* thallium cyanamide (space group P-1, no. 2): r²SCAN+rVV10 specific heat cv at 298 K 0.215 kJ/(kg K)
* K2NiAs2 (space group Cmcm, no. 63): r²SCAN+rVV10 specific heat cv at 298 K 0.416 kJ/(kg K)
* AgMg2InS4 (space group Cm, no. 8): r²SCAN specific heat cv at 298 K 0.451 kJ/(kg K)
* TmAgSe2 (space group P212121, no. 19): r²SCAN specific heat cv at 298 K 0.223 kJ/(kg K)
* BaSrMgSbAs (space group Cmc21, no. 36): r²SCAN+rVV10 specific heat cv at 298 K 0.270 kJ/(kg K)
* lithium trisilicate (space group Pbcm, no. 57): r²SCAN specific heat cv at 298 K 0.877 kJ/(kg K)
* Sr6Te3Se2S (space group C2/m): r²SCAN+rVV10 specific heat cv at 298 K 0.265 kJ/(kg K)
* KErS2 (space group R-3m, no. 166): r²SCAN+rVV10 specific heat cv at 298 K 0.345 kJ/(kg K)